DFT results

Q: What does hybrid DFT (HSE06) give for FrAg3S2 (P-3m1)?
A: The computed band-gap energy is 3.13 eV.

Q: What does DFT-PBEsol give for Sr2Ca4La (P3m1)?
A: The computed band-gap energy is 0.00 eV.